r2SCAN+rVV10 gives the reaction Hf(NH2)3* + F* → Hf vacancy + HfF(NH2)3(g) at a top Hf atom (originally bonded to already come out onto the surface, 6.3 Å from its site, and has 6 F) on fluorinated (-111) surface of monoclinic HfO2 with 18.3 F atoms per nm² (surface: rebuilt, cell area: 1.31 nm²) (remark: not checked against measurements; the surface has many rebuilt forms, and lower ones may exist; the surface is metastable, as it has a lower form) an energy to desorb the etch product of 4.20 eV.